Calculated properties

quartz (SiO2) (P3221), H–Ga complex (H(i)–Ga(Si)), charge -1, spin 1/2, about C1 symmetry, nucleus: O with 2 Si at 1.60 Å, 2.89 Å from the atom with the most spin by hybrid DFT (HSE06) (remark: this charge is never the stable one) → isotropic ¹⁷O hyperfine constant A_iso -76.9 MHz, ¹⁷O axial hyperfine parameter b with A∥ = a + 2b -7.66 MHz, CQ(¹⁷O) -5.78 MHz, EFG asymmetry (Vxx − Vyy)/Vzz 0.10, Voronoi spin population of the atom 0.093 electrons, local s-channel spin population (PAW-sphere projection) 0.008 electrons
InGaZnO4 (P2/m), Zn on Ga's site, Ga and Zn ordered in rows, charge 0, spin 1/2, about Cs symmetry, nucleus: O with 1 Ga at 1.94 Å and 2 Zn at 2.07 Å, with the most spin by r²SCAN on HSE06 geometries (remark: in a test radical the isotropic part was over 25% off the all-electron value) → isotropic ¹⁷O hyperfine constant A_iso -71.6 MHz, ¹⁷O axial hyperfine parameter b with A∥ = a + 2b -85.1 MHz